Calculated properties

amorphous InGaZnO4 (cooled at 3 K/ps), O atom (bonded to 2 Ga and 2 Zn at 1.88 to 2.01 Å), defect-free, quenched sample 8 by r²SCAN (remark: such values missed their lab check; a learned potential made the glass) -> ¹⁷O QCC (C_Q) 2.84 MHz, electric field gradient asymmetry parameter 0.77